Calculated properties

The reaction OH(surface) + HF(g) → F(surface) + H2O(g) on (0001)-oriented GaN with OH (θ = 0.75) and H2O (θ = 0.25) on separate top Ga atoms, after F-for-OH substitution at an areal density of 2.9 × 10¹⁴ cm⁻² (1.05 nm² supercell) was studied in RPBE//r2SCAN+rVV10 (remark: not checked against measurements; the polar slab has an unscreened field; the starting surface has a lower form), where its mean reaction energy (from zero up to this coverage) equals -0.42 eV and its mean reaction energy (from 1.0 per nm² up to this coverage) equals -0.39 eV.

The reaction O(surface) + 2 HBr(g) → 2 Br(surface) + H2O(g) on initially bare C-type (bixbyite) In2O3(111) after 2-for-1 substitution of Br for O at 5.1 O sites per square nanometer (1.78 nm² supercell) was studied in RPBE//r2SCAN+rVV10 (remark: not checked against measurements; a rebuilt layer, which a real surface needn't reach), where its mean reaction energy (from zero up to this coverage) equals -1.46 eV and its mean reaction energy (from 3.4 per nm² up to this coverage) equals -1.00 eV.

Within r2SCAN+rVV10, the reaction N(surface) + 3 HBr(g) → 3 Br(surface) + NH3(g) on initially bare AlN(10-10), after replacing 1.1 N per nm² by 3 Br each (0.93 nm² supercell) (remark: not checked against measurements) is found to have a mean reaction energy (from zero up to this coverage) of -5.20 eV.

Within RPBE//r2SCAN+rVV10, the reaction OH(surface) + HF(g) → F(surface) + H2O(g) on hydroxylated anatase TiO2(001), with 4.7 terminal OH per nm², after replacing 0.8 OH per nm² by F (1.28 nm² cell) (remark: not checked against measurements) is found to have a mean reaction energy (from zero up to this coverage) of -0.53 eV.

The reaction OH(surface) + 1/2 Cl2(g) → Cl(surface) + 1/2 O2(g) + 1/2 H2(g) on (0001) face of 4H-SiC, each outermost silicon atom capped by one OH, after exchanging 1.0 OH per square nanometer for chlorine (0.98 nm² supercell) was studied in r2SCAN+rVV10 (remark: this method missed its lab check on metals; on the hexagonally stacked one of this polytype's two terraces; the starting surface has a lower form), where its mean reaction energy (from zero up to this coverage) equals 1.92 eV.

Within rev-vdW-DF2//r2SCAN+rVV10, the reaction OH(surface) + HBr(g) → Br(surface) + H2O(g) on rearranged model of amorphous Al2O3 with OH termination in which bromine replaces 1.8 OH groups per square nanometer (1.11 nm² supercell) (remark: not checked against measurements; a rebuilt layer, which a real surface needn't reach; one patch of a glass that a learned potential made) is found to have a mean reaction energy (from zero up to this coverage) of -0.06 eV and a mean reaction energy (from 0.9 per nm² up to this coverage) of 0.19 eV.

Within HSE06//r2SCAN+rVV10, the reaction 2 N(surface) + 3 H2O(g) → 3 O(surface) + 2 NH3(g) on rearranged form of bare β-Si3N4(0001), after replacing 2 N by 3 O at 2.0 places per nm² (1.50 nm² cell) (remark: not checked against measurements; a rebuilt layer, which a real surface needn't reach; its edge-sharing tetrahedra may be unusually reactive) is found to have a mean reaction energy (from zero up to this coverage) of -5.49 eV and a mean reaction energy (from 1.3 per nm² up to this coverage) of -6.51 eV.

Within rev-vdW-DF2//r2SCAN+rVV10, the reaction OH(surface) + 1/2 Cl2(g) → Cl(surface) + 1/2 O2(g) + 1/2 H2(g) on hydroxylated rutile SnO2(110), with 4.7 terminal OH and 4.7 bridging OH per nm², after replacing 9.3 OH per nm² by Cl (1.29 nm² cell) (remark: not checked against measurements; sensitive to the slab's thickness) is found to have a mean reaction energy (from zero up to this coverage) of 1.59 eV.

The reaction H(surface) + 1/2 F2(g) → F(surface) + 1/2 H2(g) on Si(100)-(2×1), with one H on each dimer atom, after replacing 3.4 H per nm² by F (1.18 nm² cell) was studied in HSE06//r2SCAN+rVV10 (remark: r2SCAN+rVV10 missed its lab check on metals), where its mean reaction energy (from zero up to this coverage) equals -3.73 eV.

The reaction Cl(g) → Cl(surface) on initially clean TiN(100) after adsorption of 11.2 Cl atoms per nm² (0.71 nm² supercell) was studied in r2SCAN+rVV10 (remark: not checked against measurements; a rebuilt layer, which a real surface needn't reach), where its mean reaction energy (from zero up to this coverage) equals -3.37 eV.

Within r2SCAN+rVV10, the reaction O(surface) + F2(g) → 2 F(surface) + 1/2 O2(g) on rearranged form of amorphous HfO2 with F, after replacing 3.3 O per nm² by 2 F each (1.20 nm² cell) (remark: not checked against measurements; a rebuilt layer, which a real surface needn't reach; one patch of a glass that a learned potential made; the slab may be too thin) is found to have a mean reaction energy (from zero up to this coverage) of -4.83 eV.

Within r2SCAN+rVV10, the reaction H2S(g) → S(surface) + H2(g) on Ni(111) + 4.8 S/nm² (adsorbed on the bare surface) (0.62 nm² supercell) (remark: this method missed its lab check) is found to have a mean reaction energy (from zero up to this coverage) of -2.08 eV.

The reaction 1/2 H2(g) → H(surface) on Mo(110) + 3.6 H/nm² (adsorbed on the bare surface) (0.84 nm² supercell) was studied in r2SCAN+rVV10 (remark: this method missed its lab check), where its mean reaction energy (from zero up to this coverage) equals -0.83 eV and its mean reaction energy (from 1.2 per nm² up to this coverage) equals -0.84 eV.

The reaction OH(surface) + 1/2 F2(g) → F(surface) + 1/2 O2(g) + 1/2 H2(g) on rearranged form of hydroxylated hexagonal La2O3(0001), with OH, after replacing 0.8 OH per nm² by F (1.20 nm² cell) was studied in r2SCAN+rVV10 (remark: not checked against measurements), where its mean reaction energy (from zero up to this coverage) equals -1.26 eV.

The reaction H2O(g) → O(surface) + H2(g) on Cu(110) + 22.3 O/nm² (adsorbed on the bare surface) (0.72 nm² supercell) was studied in rev-vdW-DF2//r2SCAN+rVV10 (remark: r2SCAN+rVV10 missed its lab check; a rebuilt layer, which a real surface needn't reach; r2SCAN+rVV10's magnetism here may be an artefact), where its mean reaction energy (from zero up to this coverage) equals 0.98 eV.

The reaction H(g) → H(surface) on H/a-InGaZnO4 (12.0 atoms nm⁻² adsorbed on the clean surface) (1.16 nm² supercell) was studied in r2SCAN+rVV10 (remark: not checked against measurements; a rebuilt layer, which a real surface needn't reach; one patch of a glass that a learned potential made), where its mean reaction energy (from zero up to this coverage) equals -2.72 eV.